Simulation summary

* NbB2 [P-3m1], Ge_{Nb} defect, 1 of 18 replaced: r2SCAN meta-GGA density of electronic states g(E) within roughly 0.4 eV on either side of the Fermi level 0.314 states/eV per atom